At the PBEsol level, α-TiPt shows a near-Fermi-level density of states (DOS, window half-width ≈ 0.2 eV) of 0.985 states/eV per atom and an average band velocity magnitude at EF of 3.419 10⁵ m/s. According to PBE, the (100) rutile vanadium dioxide surface [P42/mnm] (thickness t = 6.9 Å) has a near-Fermi-level density of states (DOS, window half-width ≈ 0.2 eV) of 0.399 states/eV per atom, a DOS spin polarization near EF of 99.51 % and a maximum local spin moment of 1.113 μ_B. According to rev-vdW-DF2, the (11-20) HfNbCN surface [R3m] (thickness t = 4.7 Å) (remark: doubtful) has a near-Fermi-level density of states (DOS, window half-width ≈ 0.2 eV) of 0.427 states/eV per atom. According to PBEsol, the (010) surface of Ta2VC3 [Immm] (8.7 Å film) has a near-Fermi-level density of states (DOS, window half-width ≈ 0.2 eV) of 0.377 states/eV per atom. At the WC level, the (001) surface of Ti-Al compound TiAl4 [C2/m] (thickness t = 10.2 Å) shows a near-Fermi-level density of states (DOS, window half-width ≈ 0.2 eV) of 0.647 states/eV per atom. According to PBEsol, ordered Sn0.25Si0.25Ge0.5 [Pmn21] (remark: doubtful) has a near-Fermi-level density of states (DOS, window half-width ≈ 0.2 eV) of 0.032 states/eV per atom. According to revPBE, the (110) molybdenum surface (thickness t = 8.9 Å) has a near-Fermi-level density of states (DOS, window half-width ≈ 0.2 eV) of 0.968 states/eV per atom. According to PBE, the (100) surface of TiMoCu2 [Pmn21] (8.8 Å film) has a near-Fermi-level density of states (DOS, window half-width ≈ 0.2 eV) of 0.906 states/eV per atom. At the RPBE level, a thin (110)-oriented layer of niobium(IV) carbide (approximately 13 Å thick, with V on the outermost Nb sites) shows a near-Fermi-level density of states (DOS, window half-width ≈ 0.2 eV) of 0.510 states/eV per atom. At the PBEsol level, the (001) surface of Pt-Ni compound PtNi2 [Immm] (thickness t = 3.9 Å) shows a near-Fermi-level density of states (DOS, window half-width ≈ 0.2 eV) of 1.873 states/eV per atom, a DOS spin polarization near EF of -69.04 % and a maximum local spin moment of 0.845 μ_B. At the LDA level, the iron cobalt silicide FeCoSi4 [R-3m] shows a near-Fermi-level density of states (DOS, window half-width ≈ 0.2 eV) of 0.601 states/eV per atom. At the WC level, the (001) surface of molybdenum iron boride MoFe2B4 [Immm] (thickness t = 12.5 Å) shows a near-Fermi-level density of states (DOS, window half-width ≈ 0.2 eV) of 0.476 states/eV per atom, a DOS spin polarization near EF of -47.81 % and a maximum local spin moment of 1.843 μ_B. At the LDA level, the (110) B2 PdCu surface (thickness t = 14.7 Å) (remark: doubtful) shows a near-Fermi-level density of states (DOS, window half-width ≈ 0.2 eV) of 0.740 states/eV per atom. According to PBEsol, η-Hf3N2 [R-3m] has a near-Fermi-level density of states (DOS, window half-width ≈ 0.2 eV) of 0.341 states/eV per atom. According to PBEsol, the (010) PtNiGeSi surface [P21/m] (thickness t = 3.6 Å) (remark: doubtful) has a near-Fermi-level density of states (DOS, window half-width ≈ 0.2 eV) of 0.371 states/eV per atom. According to LDA, the Ni-Al compound NiAl4 [R-3m] has a near-Fermi-level density of states (DOS, window half-width ≈ 0.2 eV) of 0.385 states/eV per atom. According to PBEsol, the V-W compound V2W3 [C2/m] has a near-Fermi-level density of states (DOS, window half-width ≈ 0.2 eV) of 0.644 states/eV per atom. According to PBEsol, the (110) surface of iron nickel boride FeNi3B2 [Fmm2] (thickness t = 5.4 Å) (remark: not the ground state) has a near-Fermi-level density of states (DOS, window half-width ≈ 0.2 eV) of 0.897 states/eV per atom, a DOS spin polarization near EF of -47.22 % and a maximum local spin moment of 2.490 μ_B. At the r2SCAN level, the (111) surface of Pd [Fm-3m] (13.7 Å film) shows a near-Fermi-level density of states (DOS, window half-width ≈ 0.2 eV) of 2.153 states/eV per atom. At the r2SCAN level, the Au-Ga-Al compound AuGaAl [P4mm] shows a near-Fermi-level density of states (DOS, window half-width ≈ 0.2 eV) of 0.258 states/eV per atom and an average band velocity magnitude at EF of 9.703 10⁵ m/s. At the LDA (VWN) level, a freestanding sheet of 1T-titanium ditelluride [P-3m1] (4L) shows a near-Fermi-level density of states (DOS, window half-width ≈ 0.2 eV) of 0.505 states/eV per atom. At the PBE level, a (110) film of Ca (about 14 Å thick) shows a near-Fermi-level density of states (DOS, window half-width ≈ 0.2 eV) of 1.376 states/eV per atom. According to PBEsol, the (11-20) surface of Co-Ag compound CoAg [P-6m2] (thickness t = 5.3 Å) has a near-Fermi-level density of states (DOS, window half-width ≈ 0.2 eV) of 1.030 states/eV per atom, a DOS spin polarization near EF of -66.68 % and a maximum local spin moment of 1.756 μ_B. According to r2SCAN, the (010) Hf3ZrCN surface [Amm2] (thickness t = 3.8 Å) has a near-Fermi-level density of states (DOS, window half-width ≈ 0.2 eV) of 0.903 states/eV per atom. At the LDA level, the (100) surface of calcium palladium germanide CaPd2Ge2 [I4/mmm] (thickness t = 8.7 Å) shows a near-Fermi-level density of states (DOS, window half-width ≈ 0.2 eV) of 0.546 states/eV per atom. At the PBEsol level, a (001) film of SnSb (about 9 Å thick, with Y for the outermost Sn) shows a near-Fermi-level density of states (DOS, window half-width ≈ 0.2 eV) of 0.324 states/eV per atom. According to PBEsol, the (001) surface of hafnium tantalum germanide HfTa2Ge6 [C222] (thickness t = 6.8 Å) has a near-Fermi-level density of states (DOS, window half-width ≈ 0.2 eV) of 0.879 states/eV per atom. At the PBE+D3(BJ) level, the (0001) hcp potassium metal surface [P63/mmc] (thickness t = 11.7 Å) shows a near-Fermi-level density of states (DOS, window half-width ≈ 0.2 eV) of 0.806 states/eV per atom. According to LDA, the (100) surface of calcium beryllium zinc germanide CaBeZnGe2 [P4/nmm] (thickness t = 4.0 Å) has a near-Fermi-level density of states (DOS, window half-width ≈ 0.2 eV) of 0.456 states/eV per atom. At the PBE level, the (110) surface of Ru-Rh-Co compound RuRhCo2 [P4/mmm] (thickness t = 7.4 Å) shows a near-Fermi-level density of states (DOS, window half-width ≈ 0.2 eV) of 1.691 states/eV per atom, a DOS spin polarization near EF of -24.50 % and a maximum local spin moment of 1.576 μ_B. At the WC level, the Fe-Pd compound Fe3Pd [Cmmm] shows a near-Fermi-level density of states (DOS, window half-width ≈ 0.2 eV) of 0.792 states/eV per atom, an average band velocity magnitude at EF of 3.615 10⁵ m/s, a DOS spin polarization near EF of -57.09 % and a maximum local spin moment of 2.789 μ_B. At the r2SCAN+rVV10 level, a thin (110)-oriented layer of manganese platinum antimonide MnPtSb (approximately 11 Å thick, with Re on the outermost Mn sites) shows a near-Fermi-level density of states (DOS, window half-width ≈ 0.2 eV) of 0.486 states/eV per atom, a DOS spin polarization near EF of 38.53 % and a maximum local spin moment of 4.221 μ_B.